Computed values

Calculations on Pd$_2$CoCuO$_4$ (P2/m) with SOGGA11 (remark: doubtful: it includes the strain energy of another functional's geometry) yield an energy of mixing from PdCoO2 and PdCuO2 in the R-3m structure of 0.657 meV/atom.